We ran r²SCAN on LuYO₃ in R3̄, #148 and found that its energy of formation is -3.81 eV/atom.
We ran r²SCAN on the (110) surface of CoRuGa2 in Fm-3m and found that its adsorption energy of whole H2O in r2SCAN is -0.43 eV.
When a vacant O site in LiTa₅O₁₃ in Pc, #7 is calculated with r2SCAN, against HSE06's band edges, the O vacancy's donor level below the conduction-band bottom is 0.67 eV and the defect's deepest level, from the nearer band edge is 0.67 eV.
When the G-phase Hf₆Pd₁₆Si₇(331) surface is calculated with r²SCAN, the surface energy is 1.85 J/m2.